Calculated properties

gas-phase reaction InCl2(dmp) → InCl2 + dmp, dmp: 3-dimethylaminopropyl by a collision-limit estimate on PBE0-D3(BJ) (remark: not checked against measurements) => upper bound on log10(k∞/s⁻¹) at 200 °C -15.4, upper bound on log10(k∞/s⁻¹) at 300 °C -9.0, upper bound on log10(k∞/s⁻¹) at 400 °C -4.6
gas-phase reaction [AlCl2(NH2)]2 → 2 AlCl2(NH2) by a collision-limit estimate on ωB97M(2)//PBE0-D3(BJ) (remark: not checked against measurements) => upper bound on log10(k∞/s⁻¹) at 200 °C -10.0, upper bound on log10(k∞/s⁻¹) at 300 °C -4.6, upper bound on log10(k∞/s⁻¹) at 400 °C -0.8
the gas-phase reaction PPh3 → PPh2 + Ph by a collision-limit estimate on r2SCAN-D4//PBE0-D3(BJ) (remark: not checked against measurements) => upper bound on log10(k∞/s⁻¹) at 200 °C -13.1, upper bound on log10(k∞/s⁻¹) at 300 °C -7.2, upper bound on log10(k∞/s⁻¹) at 400 °C -3.1
gas-phase reaction HfEtCl3 → HfEtCl2 + Cl by a collision-limit estimate on ωB97M(2)//PBE0-D3(BJ) (remark: not checked against measurements) => upper bound on log10(k∞/s⁻¹) at 200 °C -40.7, upper bound on log10(k∞/s⁻¹) at 300 °C -30.6, upper bound on log10(k∞/s⁻¹) at 400 °C -23.5